Calculated properties

## amorphous phase of InGaZnO4 (3 K/ps quench), O atom (bonded to 1 In and 2 Ga; 2.93 Å from the defect) at interstitial H (charge -1; as H on metal; nearest metals Zn at 1.7 Å, Zn at 1.9 Å, In at 2.2 Å, Ga at 2.7 Å and Ga at 3.1 Å)
HSE06 on r2SCAN geometries results
remark: such values missed their lab check; a learned potential made the glass; usually not the lowest form at this charge; includes a lasting rearrangement of the glass
¹⁷O quadrupolar coupling constant C_Q: 6.03 MHz